Formula & Symmetry & Case & Functional & Remark & Result \\
\hline
Pd₃Zn & I4/mmm & - & r2SCAN & - & E_form -0.34 eV/atom \\
YZn₂SbO₆ & R3 & - & r2SCAN & - & net magnetic moment μ 0.00 μB per atom \\
BeZnSn2Sb4 & I-4 & - & r2SCAN & - & E_form -0.07 eV/atom \\
ZrTe₄ & P4/mcc & - & r2SCAN & - & shear modulus 23 GPa; elastic modulus 55 GPa \\
(111)-oriented B2 ScIr surface & Pm3̄m & - & r2SCAN & - & work function 3.79 eV \\
Ag₁₁V₆O₂₆ & P1̄ & - & r2SCAN+U & without scattering by spins & r2SCAN+U phonon thermal conductivity in the a direction at 300 K from Boltzmann transport theory 1.23 W m⁻¹ K⁻¹; b-axis lattice thermal conductivity κl at T = 300 K from Boltzmann transport theory at the r²SCAN+U level 1.12 W m⁻¹ K⁻¹; lattice thermal conductivity along the c axis at 300 K (BTE, r2SCAN+U) 1.69 W m⁻¹ K⁻¹; maximum directional κL at 300 K from the r2SCAN+U phonon Boltzmann transport equation 1.73 W m⁻¹ K⁻¹; average κL at 300 K without isotope scattering (r2SCAN+U, phonon BTE) 1.35 W m⁻¹ K⁻¹ \\
LaPd₂O₄ & I4₁/a & - & Meep, on r2SCAN & - & polarization extinction ratio (PER) of the wire grid at 248 nm 19.6 dB; optical transmission through the wire-grid polarizer (WGP) at 248 nm 51 % \\
Co₃B & I4̄ & - & G0W0 from PBEsol & - & G0W0/PBEsol hot-electron lifetime at 2 eV 2.8 fs; PBEsol+G₀W₀ inelastic mean free path (IMFP) of 2 eV electrons 0.9 nm; PBEsol+G₀W₀ inelastic mean free path (IMFP) of 5 eV electrons 0.4 nm; G0W0/PBEsol hot-hole lifetime at 2 eV 2.2 fs; hole inelastic mean free path at 2 eV (G0W0 on top of PBEsol) 0.2 nm; λ_maj/λ_min for 2 eV electrons (G0W0/PBEsol) 4.4 \\
ScHfTi₂Sb₂ & I4mm & - & PBEsol & - & volume per atom 19.9 Å^3/atom \\
KO₃ & I4/mcm & - & r2SCAN+U & - & maximum local magnetic moment 0.30 Bohr magnetons; μ0M 0.00 T; energetic preference for ferromagnetism over the lowest-lying alternative ordering -2 meV per magnetic atom \\
MgMnCr4O8 & F-43m & - & r2SCAN+U, with HSE06's ε∞ & - & static dielectric constant κ 9.1 \\
HgCdS₂ & P3m1 & temperature: 300, grain: 20 & PBEsol & - & largest principal value of the PBEsol BTE lattice thermal conductivity tensor at 300 K 2.78 W m⁻¹ K⁻¹; PBEsol-BTE mean phonon thermal conductivity at 300 K neglecting phonon-isotope scattering 2.56 W m⁻¹ K⁻¹; relative contribution of four-phonon processes to the scattering of heat-carrying modes at 300 K, from the Boltzmann transport equation with the PBEsol functional 39.0 %; phonon mean free path at 50% cumulative lattice thermal conductivity at 300 K (BTE, PBEsol) 16.4 nm; a-axis lattice thermal conductivity at 300 K (BTE, PBEsol) 2.78 W m⁻¹ K⁻¹; κph,b (300 K, PBEsol BTE) 2.78 W m⁻¹ K⁻¹ \\
NaLa5Te8 & I-4 & - & PBEsol & - & E_form -1.56 eV/atom \\
Bi2MgMnO6 & R3 & - & r2SCAN+U, with HSE06's ε∞ & - & static dielectric constant κ 39.9 \\
perovskite LaErO₃ & - & - & HSE06 & 4f levels left out & calculated minimum vertical gap between the valence and conduction bands 6.40 eV; calculated energy gap including spin-orbit interaction 6.37 eV \\
SiAs₂Te₄ & R3̄m & - & HSE06+D3 & - & calculated band-gap energy 0.00 eV \\
BaTaO3 & Pm-3m & - & r2SCAN & - & bulk modulus B 196 GPa \\
SrCd4O5 & I4/m & - & r2SCAN & - & shear modulus 55 GPa; elastic modulus 145 GPa \\
ScTiO & P4/nmm & - & r2SCAN+DMFT at 600 K with no U on the anions, paramagnetic, from the conductivity under 0.5 eV & - & effective plasma frequency ωp from the DMFT optical spectral weight below 0.5 eV 4.20 eV \\
BiInS₃ & P2₁/m & temperature: 600, bands: hse06, carriers: electrons, doping: 19 & phonons at Γ and the response to a field (r2SCAN+rVV10) & - & static dielectric constant used in AMSET 35.0; effective polar-mode energy Epo 30 meV \\
MgBe₂Te₃ & Cc & - & r2SCAN+rVV10 & - & density ρ 4.57 g/cm3; energy above the convex hull of competing phases 45 meV per atom; E_coh 3.46 eV/atom \\
Cs3BP2 & C2/c & (11-1) surface & r2SCAN & - & valence band maximum below the vacuum level 2.71 eV \\
NaGd2Te3 & Immm & - & r2SCAN & - & volume per atom 30.9 Å^3/atom \\
YMgTl & P6̄2m & - & Meep, on r2SCAN & - & polarization extinction ratio (PER) of the wire grid at 248 nm 23.6 dB; optical transmission through the wire-grid polarizer (WGP) at 248 nm 47 % \\
Bi₁₇W₃O₃₃ & P1 & - & r2SCAN+U & - & bulk modulus B 47 GPa \\
ZrCu4In & F-43m & - & r2SCAN+rVV10 & - & shear modulus 46 GPa; elastic modulus 124 GPa \\
TiTa₆Mo₅ & P4/mmm & - & r2SCAN+rVV10, from the optical spectrum & - & Drude plasma energy ħω_p 6.55 eV \\
KBiCu₂S₃ & P1̄ & - & r2SCAN+rVV10 & - & E_form -0.60 eV/atom \\
Ruddlesden–Popper Sr₃V₂O₇ & - & - & r2SCAN & - & density ρ 5.33 g/cm3; energy above the convex hull of competing phases -1 meV per atom; E_coh 5.93 eV/atom \\
Li₂Ta₄O₁₁ & R3̄c & gap: own, wavelength: 589, thickness: 500 & r2SCAN with independent particles and r2SCANh's gap, where absorption reaches 1 per μm & by direct transitions alone, 0.22 eV above the indirect gap & photon energy at α = 1 × 10⁴ cm⁻¹ 5.04 eV \\
TlNbTeO₆ & Ima2 & - & HSE06 & - & calculated minimum vertical gap between the valence and conduction bands 4.41 eV \\
TbNiGa₄ & Cmcm & - & anisotropic Eliashberg theory in r2SCAN & - & superconducting transition temperature from anisotropic Eliashberg theory with the r2SCAN functional 0.7 K \\